DFT results

optB88-vdW run on hexagonal Nb2ZnAl3 [P63/mmc, hexagonal] (remark: doubtful: it includes the strain energy of another functional's geometry) finished: formation enthalpy = -0.3 eV atom⁻¹
MACE-MPA-0 (machine-learned potential) run on tetragonal Rh2NiGa3 [P4/mmm, tetragonal] finished: atomic volume = 13 Å³ per atom